polar orthorhombic (Pca21) Hf0.5Zr0.5O2 with uncompensated vacancies on 1.56% of the O sites, (001) film at 0% biaxial strain, one quasi-random Hf16Zr16O63 cell, uniform polarization reversal with the polar and spacer layers swapping roles by DFT-r2SCAN (remark: the same calculation in r2SCAN+rVV10 missed its lab check; real films switch at far lower fields) → intrinsic coercive field from max. dE/dP along the path, forward switching 14.2 MV/cm, backward intrinsic coercive field (maximum-slope estimate from the switching path) 11.7 MV/cm
third transition state in the aqueous cleavage of the Ge-Ge bond of Ge(OH)2-Ge on an edge of a ten-atom cage cut from germanium and capped with H, as on a (100) face (a cluster model of germanium) by OH⁻, 3 further explicit waters, etchant at 1 mol/L, associative path; at this point: H transfer by B3LYP-D4/C-PCM → Ge–Ge_LG distance (LG: leaving group) 4.071 angstrom, imaginary frequency magnitude 1290 1/cm